Compound & Symmetry & Method & Result \\
\hline
hexagonal Sc₅Zr intermetallic & P6̄2m & r2SCAN & elastic constant C11 114 GPa; elastic constant C12 42.8 GPa; elastic constant C13 33.4 GPa; elastic constant C33 109 GPa; elastic constant C44 34.7 GPa \\
rhombohedral Zr₂SbS & R3m & r2SCAN & R(450 nm) 51 %; R(550 nm) 55 %; R(633 nm) 54 %; R(650 nm) 54 % \\
orthorhombic zinc nickel palladium oxide ZnNiPdO₄ & Imma & r²SCAN+U & c-axis electron effective mass 0.50 m0; electron m* (∥ a) 0.55 m0; effective mass of electrons along the crystallographic b axis 0.70 m0 \\
trigonal Mn₂Co₄Zn₃ intermetallic & P3̄m1 & r2SCAN & R(450 nm) 52 %; R(550 nm) 48 %; R(633 nm) 48 %; R(650 nm) 48 % \\
orthorhombic cesium thallium arsenide Cs₂TlAs & Amm2 & r²SCAN+rVV10 shifted to the HSE06 gap & theoretical blueshift of the absorption onset from the bandgap 0.02 eV; lowest photon energy with direct absorption coefficient α_dir ≥ 10 μm⁻¹ 1.40 eV; linear absorption coefficient (direct transitions, 589 nm) 21 per μm; ideal solar cell efficiency for a 0.5 μm thick absorber with direct absorption only 22.4 % \\
orthorhombic barium niobium tungsten nitride Ba₂NbWN₅ & Cmc2₁ & r2SCAN & hole mass parallel to the c-axis 1.6 m0; hole mass along the a-axis 2.2 m0; hole effective mass along the b axis 4.3 m0 \\
monoclinic Fe₃PdPt₆ intermetallic & P2₁/m & r2SCAN & magnetic moment 1.21 μB/atom \\
CaSe2O5 & Pbcn & r2SCAN & elastic constant C44 15.2 GPa; elastic constant C55 40.7 GPa; elastic constant C66 19.2 GPa \\